Calculated properties

Compound; Symmetry; Functional; Remark; Formation energy per atom [eV per atom]
Sr2AgO4; I4/mmm; r2SCAN+rVV10; -; -1.85
ordered Hf0.5Ti0.5Al2; F-43m; r2SCAN; -; -0.45
WRuCo2; I-4m2; LDA; doubtful: it includes the strain energy of another functional's geometry; 0.02
InGaAl4P2Sb4; Cm; GAM; -; 0.17